thiourea (CH4N2S) phase VI, pressurized to 6 GPa by r2SCAN+D3(BJ) => cell volume per atom 8 Å3/atom